DFT results

[PBEsol] AuNi2Sn2 in Pmma: D(E) averaged from about 0.2 eV below to about 0.2 eV above EF = 0.432 states/eV per atom